Calculated properties

When HfCp2Me2 adsorbed on bare θ-TaN(0001), ending in Ta (coverage 1.12 per nm², intact) is calculated with rev-vdW-DF2 (remark: the same calculation in r2SCAN+rVV10 missed its lab check; partly dissociated, with a bond stretched by over 18%; the surface is metastable, as it has a lower form; at best metastable, as a reacted form is lower in r2SCAN+rVV10), the E_slab+ads − E_slab − E_ads,free is -2.52 eV.
We ran HSE06 ΔSCF on r2SCAN+rVV10 geometries on a Cl atom (bonded to Si) of intact adsorbed SiH2Cl2 on amorphous Al2O3 with 7.2 F per nm² (coverage 0.90 per nm²) (remark: its lab check passed, but had no case like this; one small patch, and a learned potential made the glass; the surface is metastable, as it has a lower form) and found that its Cl 2p3/2 core-level binding energy (CLBE, from the surface's pre-adsorption vacuum level, aligned to one measured peak) is 206.57 eV.
When a single La impurity in carbon-doped silicon oxide (SiCOH) with 25% CH₂ bridging (charge +2, Fermi level at mid-gap, mean over cells' lowest sites) is calculated with DFT-r2SCAN (remark: not checked against measurements; the glass is a bond-switching model), the insertion energy relative to bulk La is 0.76 eV and the insertion energy relative to an isolated La atom is -3.17 eV.
We ran DFT-r2SCAN on beryllium on an indium site at an antiphase domain boundary lying on (110) in cubic InAs (#216) (after sliding sideways from the ideal structure, charge -1) and found that its beryllium Bader net charge at the nearest site to the fault plane is 1.50 e, its nearest-neighbor distance of Be on the site nearest the fault plane is 2.294 angstrom, its Bader charge of Be far from the fault is 1.57 e and its shortest bond length of Be in the bulk-like region away from the fault is 2.333 angstrom.
We ran transition-state theory on rev-vdW-DF2//r2SCAN+rVV10 on the reaction MoO2Cl2 → MoO2Cl* + Cl* at a full inhibitor layer of acetylacetone (enol) (bound by Hacac + OH* → C5H7O2* + H2O; 3.3 per nm²), less one molecule per cell, on amorphous HfO₂ surface bearing 6.7 OH groups per nm² (1.19 nm² cell, gas at 10 Pa) (remark: not checked against measurements; from a constrained structure, not a true saddle; one patch of a glass that a learned potential made; the product can fall back, so it assumes a further step that takes 1 s; the top may be a constrained point on the way into the layer; with estimated vibrations) and found that its log10(r_net / s⁻¹) per site at 250 °C, competing reactions neglected is -5.9, its log10(r_net / s⁻¹) per site at 400 °C, competing reactions neglected is -7.6 and its log10(r_net / s⁻¹) per site at 550 °C, competing reactions neglected is -8.7.
We ran CCSD(T)//PBE0-D3(BJ) on the gas-phase reaction MoOCl4 → MoCl4 + O (remark: not checked against measurements) and found that its ΔH_diss(298 K) of the bond is 459.3 kJ/mol.
When the reaction Cu(iPr-amd)* → Cu* + iPr-amd* on Al-terminated θ-CuAl2(001) (iPr-amd: N,N'-diisopropylacetamidinate) is calculated with harmonic transition-state theory on rev-vdW-DF2 (remark: this method missed its lab check on barriers; the saddle has no imaginary mode on a rigid slab), the base-10 logarithm of the forward reaction rate constant in s⁻¹ at 200 °C is 5.9, the base-10 logarithm of the forward reaction rate constant in s⁻¹ at 300 °C is 7.0, the base-10 logarithm of the forward reaction rate constant in s⁻¹ at 400 °C is 7.8 and the log10 of the reaction probability per gas-surface collision at 300 °C is 0.0.
When RuF₅* + AlH₃* → AlH₃F* + RuF₄* on Ru(0001) is calculated with optB88-vdW//rev-vdW-DF2 (remark: this method puts whole depositions too far uphill), the reaction energy with each species adsorbed separately is -2.26 eV.
We ran HSE06 on r2SCAN geometries (VASP) on interstitial gold at an extrinsic stacking fault (ESF) on the (111) plane of cubic Ge (#227) (charge +1) (remark: not checked against measurements; the reference site may not be converged) and found that its ΔE_seg (most stable site in or adjacent to the fault, < 0 if bound) is -0.113 eV.
We ran harmonic transition-state theory on RPBE//rev-vdW-DF2 on the surface reaction SiCl₃N(CH₃)₂_ads → N(CH₃)₂_ads + SiCl₃_ads on TaSi₂(101̄2), Si termination and found that its base-10 logarithm of the per-site reverse rate constant in s⁻¹ at 300 °C and unit coverages is -6.1 and its log10 of the reaction probability per gas-surface collision at 300 °C is -23.5.
We ran HSE06 on r2SCAN+rVV10 geometries on polar orthorhombic (Pca21) HfO2 with Pb on 6.25% of the cation sites and compensating vacancies on 3.12% of the O sites (stress-free, one quasi-random Hf30Pb2O62 cell) (remark: not checked against measurements) and found that its calculated band gap (counting any defect levels) is 4.05 eV.
We ran r2SCAN+rVV10 with PBEsol's Born charges and ε∞ on perovskite (SrTiO₃)_4 containing 1 substitutional Ba at Sr positions ((110) film at 0% biaxial strain, space group Pm, pseudocubic axes a ≤ b, single domain at 0 K and fixed strain) (remark: this method missed its lab check; for one orientation of the dopants; seems to include a switch that may be irreversible; the cell is polar, so this may be a frozen ferroelectric's response; r2SCAN+rVV10 missed a lab check of how strain shifts anatase's soft mode; omits the quantum motion that keeps real SrTiO3 non-polar) and found that its P_ind normal to the film (E = 1 MV/cm, softer sense) is 46.97 μC/cm² and its dielectric energy storage density under 1 MV/cm perpendicular to the film for the softer field sign is 3.51 J/cm³.
We ran PBE0-D3(BJ)/SMD//B3LYP-D4 on the aqueous cleavage of the Si-O bond of SiH2(OH)-OSiH3 (a cluster model of hydrogen silsesquioxane) by HF2⁻ (3 further explicit waters, etchant at 1 mol/L, associative path) (remark: this method missed its lab check; no saddle was found, so a constrained structure stands in for it) and found that its Gibbs free energy of TS2 (Si–O bond cleavage with H transfer) relative to the separated reactants at 25 °C is 40.5 kJ/mol.
We ran r2SCAN-D4//ωB97X-D3(BJ) on the gas-phase dissociative ionization e⁻ + Mo(MeCp)(CO)2(NO) → Mo(MeCp)(CO)(NO)⁺ + CO + 2 e⁻ (remark: not checked against measurements; the double hybrid and the other functionals disagree) and found that its 0 K thermochemical threshold energy is 9.41 eV.
We ran DFT-HSE06 on Al in an interstitial position (Alᵢ) in diamond cubic Si (#227) (charge +2, spin 1/2, about Td symmetry, nucleus: Al with 10 Si at 2.48 to 2.77 Å, part of the defect and with the most spin) (remark: the isotropic part lacks core polarization) and found that its ²⁷Al principal hyperfine constant Aii (smallest in magnitude) is 1392 MHz, its aluminum-27 A-tensor principal value ranked second by magnitude is 1392 MHz and its ²⁷Al principal hyperfine constant Aii (largest in magnitude) is 1392 MHz.
We ran r2SCAN on HSE06 geometries on the O-O pair (Oᵢ–Oᵢ) in m-ZrO₂ (charge +1, spin 1/2, about C1 symmetry, nucleus: O with 1 O at 1.45 Å and 3 Zr at 2.19 to 2.30 Å, part of the defect, 4.73 Å from the atom with the most spin) (remark: in a test radical the isotropic part was over 25% off the all-electron value) and found that its isotropic ¹⁷O hyperfine constant A_iso is 0.09 MHz and its uniaxial hyperfine constant b of the oxygen-17 nucleus (A∥ = a + 2b) is -0.09 MHz.
When one Xe atom in amorphous SiO2 with one OH group to six Si (modelled as Si36O75H6) (at one cell's lowest site, centred 3.08 Å from the nearest atom of the undisturbed glass, closest contact Xe to O 3.21 Å) is calculated with r2SCAN on r2SCAN+rVV10 geometries (remark: not checked against measurements; the glass is a bond-switching model), the dissolution energy (referenced to the free gas, negative if favorable) is 0.28 eV.
When tetragonal (P42/nmc) ZrO2 with Cr on 6.25% of the cation sites and compensating vacancies on 1.56% of the O sites (stress-free, one quasi-random Zr30Cr2O63 cell) is calculated with DFT (LDA) (remark: not checked against measurements), the shortest cell edge in the pseudocubic setting is 5.027 angstrom, the middle pseudocubic lattice parameter is 5.028 angstrom and the longest cell edge in the pseudocubic setting is 5.104 angstrom.
When an O atom (bonded to 2 In and 1 Ga; 3.45 Å from the defect) at interstitial H (charge +1; as a hydroxyl; nearest metals Zn at 2.3 Å, Zn at 2.5 Å, Zn at 2.5 Å, In at 2.6 Å and Ga at 2.7 Å) in amorphous indium gallium zinc oxide with an atomic ratio of In:Ga:Zn = 1:1:4 is calculated with LAK on r2SCAN geometries (remark: such values missed their lab check; a learned potential made the glass), the ¹⁷O quadrupolar coupling constant C_Q is 4.15 MHz.
When an O vacancy near the interface of amorphous SiO2 on amorphous InGaZnO4 (4.2 Å into the amorphous InGaZnO4 from interface 1, at a site bonded to 1 Ga + 2 In) is calculated with DFT-HSE06 (remark: one site in one model; this method missed its lab check), the A_iso(115In) of the atom with the highest spin population, q = +1 is 7440.6 MHz.
We ran rev-vdW-DF2 on CH₃CHNHCH₃* dissociation to CH₃CNHCH₃* + H* at the (111) surface of rhodium (remark: not checked against measurements) and found that its reaction energy with each species adsorbed separately is -0.20 eV.
When the reaction Si-CH3 + H2 → Si-H + CH4 of one molecule with one Si-CH3 bond in organosilicate glass (SiCOH) with CH3/Si = 2/3 (Si₂₇C₁₈O₄₅H₅₄ model) (at one 1.83 Å bond picked as typical, with the attacked Si bonded to 3 O and 1 C, and the leaving C to 3 H and 1 Si at angles of 109°, 110° and 113° to the bond) is calculated with PBE0-D3(BJ) on r2SCAN+rVV10 geometries (remark: not checked against measurements; the glass is a bond-switching model), the energy of the molecular precursor state relative to the gas-phase molecule plus the empty glass is -0.13 eV.
When tricarbonyl(trimethylenemethane)ruthenium adsorbed on a full inhibitor layer of ethanethiol (bound by EtSH → C2H5S* + ½ H2; 6.1 per nm²), less one molecule per cell, on clean Cu(111) (1.48 nm² cell) is calculated with optB88-vdW//r2SCAN+rVV10 (remark: not checked against measurements), the molecular adsorption energy, E(surface + molecule) − E(surface) − E(molecule) is -0.70 eV.
When an O vacancy holding one H (charge 0; as H on metal; the missing O was bonded to 3 In and 1 Ga; nearest metals Ga at 1.7 Å, In at 2.0 Å, In at 2.3 Å, In at 2.5 Å and Ga at 3.4 Å) in amorphous InGaZnO4 is calculated with DFT-r2SCAN (remark: not checked against measurements; a learned potential made the glass; this form is never the stable one in HSE06), the standard deviation of the full EPR spectrum due to In, Ga and H hyperfine splittings is 46.5 mT, the standard deviation of the complete electron paramagnetic resonance line shape from hyperfine coupling to all indium, gallium and hydrogen nuclei but the single largest contributor is 35.4 mT and the unpaired-spin participation ratio relative to the cell size (about 170 atoms) is 0.052.
We ran r2SCAN on HSE06 geometries on the O-C pair (ON–CSi) in β-Si₃N₄ (charge -2, spin 1/2, on the N site with 3 Si at a mean 1.74 Å, about C1 symmetry, nucleus: N with 1 C at 1.46 Å and 2 Si at 1.74 Å, 1.46 Å from the atom with the most spin) and found that its CQ(¹⁴N) is -3.07 MHz and its ∫(ρ↑ − ρ↓) dV over the atom's Voronoi cell is 0.072 electrons.
We ran transition-state theory on r2SCAN+rVV10 on one HF molecule in non-crystalline SiC hydrogenated to 42 at.% H (cell formula Si₄₀C₄₄H₆₀) (at one cell's bottleneck, in a ring of 12 Si and 12 C atoms, centred 1.52 Å from the nearest atom of the undisturbed glass, closest contact H to H 1.15 Å) (remark: not checked against measurements; the glass is a bond-switching model; may hold only below about 10^4 Pa; uncertain by an order of magnitude or more; a real film may be far more permeable) and found that its decadic logarithm of the gas permeability coefficient in mol·m⁻¹·s⁻¹·Pa⁻¹ for that cell at infinite dilution and 25 °C is -28.0.
When the gas-phase reaction Al(CH₃)₂Cl + H₂O₂ → Al(CH₃)₂(OOH) + HCl is calculated with ωB97X-D3(BJ), the entropy of reaction at 298 K and 1 bar is -24.6 J/(mol K) and the zero-point energy difference (products minus reactants) is -8.9 kJ/mol.
When the reaction Hf(OiPr)4 → Hf(OiPr)3* + OiPr* (Hf(OiPr)4 = tetraisopropoxohafnium) on bare Mo(110) (1.54 nm² cell) is calculated with optB88-vdW//r2SCAN+rVV10 (remark: r2SCAN+rVV10 missed its lab check on barriers), the activation barrier from the adsorbed state is 0.48 eV and the transition-state energy referenced to the reactants at infinite separation is -2.89 eV.
We ran rev-vdW-DF2 on 2L-PtSe₂ (antiparallel, AbC AcB → AbC BaC sliding) (at +2% biaxial strain, sites lettered from the bottom, anions in capitals) (remark: not checked against measurements) and found that its lattice constant (fixed at the monolayer value under this strain) is 3.787 angstrom, its change in the electrostatic potential jump, upper minus lower vacuum is -168.0 mV, its reversible 2D polarisation P⊥ (half the absolute change in perpendicular dipole moment per unit area) is 0.744 pC/m, its monolayer 2D elastic constant C11 is 68.0 N/m and its monolayer 2D elastic constant C12 is 15.3 N/m.
We ran ωB97M-V/SMD//B3LYP-D4 with 12 explicit outer waters on [CeCl(OH)(H₂O)₆]2+ in water (dodecahedral, singlet) and found that its total outer-water charge (IAO) is 0.60 e.
When the rock-salt phase of Al₀.₇₅Sc₀.₂₅N containing 4.17 at.% Zn (cation basis) and 4.17 at.% O (anion basis) (stress-free, one quasi-random Al34Sc12Zn2N46O2 cell) is calculated with HSE06 on r2SCAN+rVV10 geometries (remark: the same calculation in r2SCAN+rVV10 missed its lab check), the E − Ewz is 185.3 meV per formula unit.
When the aqueous cleavage of the Ta-O bond of TaO(OH)2-OTaO(OH)2 (a cluster model of Ta2O5) by HO2⁻ (keeping its O-O bond) (3 further explicit waters, etchant at 1 mol/L, a path on which the metal first binds the new group) is calculated with ωB97M-V/SMD//B3LYP-D4 (remark: this method missed its lab check; includes the metal's uptake of water; the metal may hold too few waters; forms with a further bridge, which can be much lower, were left out), the electronic energy of the pre-reaction complex with respect to the separated reactants is -169.3 kJ/mol, the electronic energy of the Ta–O bond-forming first transition state with respect to the separated reactants is -172.8 kJ/mol, the Eel(INT1, bond intact, new non-water group on the metal) − Eel(separated reactants) is -200.1 kJ/mol, the ΔE(TS2, H transfer) relative to separated reactants is -187.8 kJ/mol, the electronic energy of the second reaction intermediate referenced to the free reactants (before bond cleavage, metal bearing a new non-water ligand) is -188.1 kJ/mol and the electronic energy of the third transition state relative to the separated reactants (Ta-O forms and 2 H transfers) is -179.2 kJ/mol.